NaW₃C₂N₂ in P3̄m1, #164
functional: r2SCAN meta-GGA
V/N: 10.7 Å³ per atom

Sr₂MnSbO₆ in I4/m, #87
functional: r2SCAN+U
V/N: 12.5 Å³ per atom

KNaTa₂O₆ in Fm3̄m, #225
functional: r2SCAN meta-GGA
V/N: 12.5 Å³ per atom

Cs3Bi2Ta3O12 in P21/m
functional: r2SCAN+rVV10
V/N: 20.1 Å³ per atom